Compound, Symmetry, Theory, Result
triclinic Sm3Ga5HfO14, P1, r2SCAN, shear modulus 51 GPa; Young's modulus 138 GPa
tetragonal TiSiTe, P4/nmm, linear response in r2SCAN, electron-phonon coupling λ in r2SCAN 0.18